Si(100)-p(2×2) (clean, buckled dimers), band of the C-H stretch of CH3 bonded to N (the lower in wavenumber of 2 such; one mode per cell) at the reacting site after the step HfCp(NMe2)3 → Hf(C5H5)(NMe2)2* + NMe2*, in-plane cell area of 1.2 nm²; rev-vdW-DF2 (remark: the product may have lower forms); mean length of the stretching bonds 1.114 Å
non-crystalline In–Ga–Zn oxide with [In]:[Ga]:[Zn] = 2:3:1, O atom (bonded to 3 In and 1 Zn at 1.95 to 2.21 Å), defect-free, melt-quenched sample 4; r2SCAN with semicore states (remark: such values missed their lab check; a learned potential made the glass); quadrupole coupling C_Q of ¹⁷O -1.28 MHz